1. monoclinic Nb2Si2O8(SO4) in Cc: r2SCAN convex hull distance ΔE_hull 0.0 meV per atom, cohesion energy 6.04 eV per atom, density 3.09 g/cm³
2. monoclinic CaRh2Bi2 in P2_1/m: r2SCAN abs. cross section per particle volume (small sphere in water, 400–700 nm) 25 μm²/μm³, abs. cross section per particle volume (small sphere in water, 700–1350 nm) 6.0 μm²/μm³
3. hexagonal Ba3Rh2WO9 in P6_3/mmc: r2SCAN electron eff. mass (ab plane) 3.8 m_0, electron effective mass along [001] 1.2 m_0
4. hexagonal CeHg3 in P6_3/mmc: r2SCAN Hg–Hg nearest-neighbor distance 3.15 Å, closest Ce–Hg contact distance 3.23 Å